First-principles data

r2SCAN+rVV10 predicts that hexagonal HfBaAs2 in P63/mmc has a modulus of rigidity (G) of 42.2 GPa, an E of 106 GPa, a Poisson coefficient of 0.25, a ρ of 7.43 g/cm^3, a bulk modulus B of 71.2 GPa and a universal anisotropy index (5G_V/GR + KV/KR − 6) of 0.33. r2SCAN + spin-orbit coupling gives monoclinic PCl5 in C2/m an Eg (r2SCAN+SOC) of 2.31 eV. r2SCAN+rVV10 gives monoclinic Ce2CaCs3S6 in C2/m a mean atomic volume of 30 Å3/atom. HSE06 gives tetragonal Ni7Ge2Si in I4/mmm a computed energy band gap of 0.0 eV.